First-principles data

We ran HSE06 + SOC on electrons in KAgF4 [I4/mcm] (remark: The electrons are so heavy that they may hop rather than move in bands, which the calculation assumes) and found that its maximum S²σ/τ at 300 K is 11 ×10¹⁰ W/(m K² s), its maximum S²σ/τ at 600 K is 10 ×10¹⁰ W/(m K² s) and its maximum S²σ/τ at 900 K is 7.9 ×10¹⁰ W/(m K² s).